| Compound | Symmetry | Theory | Stiffness matrix element C46 [GPa] |
|---|---|---|---|
| CuMg2WO6 | P21/c | r2SCAN | -4.5 |